Q: What does r²SCAN+rVV10 give for an unsupported (110) nanosheet comprising 7 cationic layers of orthorhombic Pca21-ZrO2 (polar axis along c, clean surfaces) (remark: not checked against measurements)?
A: The surface stress along the 5.08 Å cell edge (tensile positive) is -1.70 N/m, the surface stress ⊥ 5.08 Å cell edge (+ tensile, − compressive) is 3.36 N/m and the shear surface stress along the 5.08 Å cell edge (absolute value) is 0.75 N/m.